DFT results

Formula	Case	Theory	Remark	Result
corundum-type gallia	interstitial Al, charge +3, no free-carrier scattering, 1e20 defects/cm³	r2SCAN + T-matrix and Boltzmann transport	this method missed its lab check on dopants that give free carriers; the defect's scattering is probably a little low	average rate of phonon scattering by defects at 1.5 THz from bond-stiffness changes alone 9.8 ns⁻¹; average rate of phonon scattering by defects at 2 THz from bond-stiffness changes alone 35 ns⁻¹; average rate of phonon scattering by defects at 3 THz from bond-stiffness changes alone 260 ns⁻¹; average rate of phonon scattering by defects at 4 THz from bond-stiffness changes alone 190 ns⁻¹; average rate of phonon scattering by defects at 6 THz from bond-stiffness changes alone 160 ns⁻¹; average rate of phonon scattering by defects at 8 THz from bond-stiffness changes alone 230 ns⁻¹
sphalerite zinc(II) selenide	As-on-Se substitution, charge -1, no free-carrier scattering, 1e20 defects/cm³	HSE06 (partly with r2SCAN force constants) + T-matrix and Boltzmann transport	the same calculation in r2SCAN missed its lab check on dopants that give free carriers; the defect's scattering is probably a little low; the change in the bonds probably reaches beyond the atoms calculated	average rate of phonon scattering by defects at 0.5 THz from bond-stiffness changes alone 0.0015 ns⁻¹; average rate of phonon scattering by defects at 1 THz from bond-stiffness changes alone 0.063 ns⁻¹; average rate of phonon scattering by defects at 1.5 THz from bond-stiffness changes alone 1.5 ns⁻¹; average rate of phonon scattering by defects at 2 THz from bond-stiffness changes alone 16 ns⁻¹; average rate of phonon scattering by defects at 3 THz from bond-stiffness changes alone 16 ns⁻¹